{"compound": "CaSO4", "space_group": "F-43m", "method": "PBE", "computed bandgap [eV]": 4.96}